Simulation summary

When the (010) RuGeO4 surface in Cmmm, No. 65 (slab thickness = 12.7 Å) is calculated with DFT (PBE), the electron work function is 6.28 eV.